Calculated properties

A two-dimensional crystal of Ta₂VS₆ was studied in SevenNet-0 (machine-learned potential) (remark: doubtful: the cell and its end members may not have kept one structure), where its ΔE_mix vs. isostructural 2D TaS₂ and 2D VS₂ equals -6.989 meV per atom.